DFT-PBEsol run on Li9Si2Ge (Immm, orthorhombic) (remark: doubtful) finished: mean bond length at the Ge site for 8-fold coordination = 2.676 Å
DFT-r2SCAN run on Ti4MoNi (P4/mmm) finished: ΔHf = -0.13 eV atom⁻¹
MACE-MPA-0 (machine-learned potential) run on Cd2HgZn3Se6 (P3m1), neutral O interstitial, 36-atom cell, from the pure elements finished: E_f = -0.38 eV
DFT-PBEsol run on Ru2Co5 (R-3m) finished: total magnetic moment per atom = 1.07 μ_B/atom
DFT-HSE06 run on Cu2TeCl6, sheet finished: theoretical maximum gap around the Fermi energy = 2.620 eV, theoretical energy gap between occupied and unoccupied states = 2.620 eV
DFT-HSE06 run on Hf3Rh2PdAl3 (P31m), neutral Rh-on-Al antisite, 27-atom cell, from the pure elements (remark: doubtful: it includes the strain energy of another functional's geometry) finished: E_f = 0.49 eV
PBEsol+DMFT run on ordered Ta0.5Nb0.5W (P4/mmm, tetragonal), (110) slab, film 4.5 angstroms in thickness finished: largest lasting magnetic moment of any d shell in the paramagnetic regime = 0.119 Bohr magnetons, largest instantaneous d-shell magnetic moment = 1.718 Bohr magnetons, quasiparticle mass enhancement = 1.025
DFT-HSE06 run on Cu4PdPt4 (I4/mmm, tetragonal), (110) slab, film 11.3 angstroms in thickness finished: density of states within about 0.2 eV of the Fermi energy = 0.410 states/eV per atom
r2SCAN+rVV10 run on CuScSrTe3 (P2_1/m, monoclinic), (010) slab, film 8.4 angstroms in thickness finished: surface energy per unit area = 0.66 J m-2
DFT-HSE06 run on Pt4Co5 (I4/mmm, tetragonal), (110) slab, film 11.1 angstroms in thickness finished: electron work function = 4.81 eV
DFT-PBEsol run on Ta5W4 (I4/mmm), (110) surface, 20.5 Å film finished: surface energy per unit area = 2.97 J m-2
AM05 run on Cr3C2 (Cmcm), Sb substituting for Cr (site 1 of 2), 1 in 18 finished: density of states within about 0.4 eV of the Fermi energy = 0.800 states/eV per atom
DFT-HSE06 run on CaMnGe2O7 (C2) finished: theoretical maximum gap around the Fermi energy = 2.817 eV, theoretical energy gap between occupied and unoccupied states = 2.817 eV, highest spin magnetic moment among all atomic sites = 2.733 Bohr magnetons
DFT-PBEsol run on YRh2As2 (P4/nmm), neutral Rh interstitial, 30-atom cell finished: density of states within about 0.4 eV of the Fermi energy = 0.525 states/eV per atom
vdW-DF-cx run on CdZn5Te6 (R3) finished: theoretical maximum gap around the Fermi energy = 1.203 eV, theoretical energy gap between occupied and unoccupied states = 1.203 eV
DFT-r2SCAN run on Ga2In5As2Sb5 (R3m, rhombohedral), V_Sb^0 (site 3 of 5), relative to the pure elements, supercell of 42 atoms finished: E_f = 2.28 eV
DFT-PBEsol run on In3PtSc4 (P4/mmm, tetragonal), (110) slab, film 9.1 angstroms in thickness finished: electron work function = 3.78 eV
DFT-r2SCAN run on InAu3Sb2 (I4/mmm, tetragonal), (100) slab, film 4.0 angstroms in thickness (remark: doubtful) finished: density of states within about 0.2 eV of the Fermi energy = 0.490 states/eV per atom
DFT-PBEsol run on Te2As2Se, Te_Se^0 in a sheet, supercell size: 60 atoms finished: ionization energy = 4.86 eV
EAM (force field) run on Cu5Pt4 (I4/mmm, tetragonal) finished: c44 = 74.47 GPa, highest phonon frequency at q = 0 for the cell used in the calculation = 235.2 1/cm, Poisson's ratio from the Hill-averaged bulk and shear moduli = 0.380, polycrystalline longitudinal sound velocity = 3.891 km s⁻¹, isotropic aggregate VS = 1.710 km s⁻¹, Debye temperature from elastic constants = 247.2 K
DFT (LDA) run on Bi2SnBa2 (P4/mbm, tetragonal) (remark: doubtful: it includes the strain energy of another functional's geometry) finished: ΔHf = -0.73 eV atom⁻¹
DFT-PBEsol run on ordered AgGa2AsSe1.5S0.5 (C2, monoclinic) finished: VRH shear modulus G = 24.38 GPa, Young's modulus (Voigt–Reuss–Hill average) = 64.87 GPa, highest phonon frequency at q = 0 for the cell used in the calculation = 311.4 1/cm, E_mix (ref. AgGa2AsSe2 and AgGa2AsS2, both I-4m2) = -0.585 meV atom⁻¹, Poisson's ratio from the Hill-averaged bulk and shear moduli = 0.331, polycrystalline longitudinal sound velocity = 4.209 km s⁻¹
r2SCAN+rVV10 run on double perovskite OsFeCa2O6, F_i^0, supercell size: 40 atoms (remark: doubtful: the cells may be in different spin or electronic states, so their differences needn't come from the stated change) finished: total magnetization of the cell = 19 Bohr magnetons
DFT (LDA) run on BaMgZnGa2 (I-4m2), (100) surface, 9.1 Å film (remark: doubtful: it includes the strain energy of another functional's geometry) finished: surface energy per unit area = 0.90 J m-2
HISS run on ordered Mg0.4Zn0.6S (Imm2, orthorhombic) finished: theoretical VBM–CBM gap = 4.18 eV
DFT-PBEsol run on ordered Si4Sn2.5Ge0.5C (Amm2, orthorhombic) finished: theoretical VBM–CBM gap = 0.00 eV
DFT-r2SCAN run on ordered Bi3CuSi0.5Ge0.5Se7 (P3, trigonal) finished: theoretical VBM–CBM gap = 1.29 eV
DFT-r2SCAN run on MoZrGe (Pnma, orthorhombic), (010) slab, film 5.3 angstroms in thickness finished: mean nearest-neighbor separation = 2.609 Å, slab thickness between the outermost nuclei = 3.985 Å, shortest interatomic distance = 2.503 Å
DFT-r2SCAN run on AuPd9Mg4P4 (Cm, monoclinic), pair in the far arrangement finished: shortest Au–Au distance = 4.908 Å
DFT-r2SCAN run on ZnMnCr2F8 (C2/m, monoclinic) (remark: not the ground state) finished: lattice parameter a = 6.841 Å, unit-cell parameter b = 6.601 Å, c = 6.716 Å, calculated density = 4.136 g/cm^3, mean nearest-neighbor separation = 1.986 Å, conventional unit-cell parameter β = 94.92 degrees
r2SCAN+SOC run on TaMoAs2 (P-3m1), (10-10) surface, 11.5 Å film finished: density of states within about 0.2 eV of the Fermi energy = 0.516 states/eV per atom
DFT-PBEsol run on Zn5Sc4Sr (P4/mmm, tetragonal), (110) slab, film 7.2 angstroms in thickness finished: density of states within about 0.2 eV of the Fermi energy = 0.925 states/eV per atom